Simulation summary

At the RPBE on rescaled r2SCAN geometries level, the Al_Cu-O_i pair in copper (Cu) [Fm-3m] (pair at 1.77 Å in a cell of 108 lattice sites, no bridging host atoms, 5 Cu in the first shell of O) (remark: not checked against measurements) shows a binding energy of the complex (positive if association is favoured) of 0.693 eV.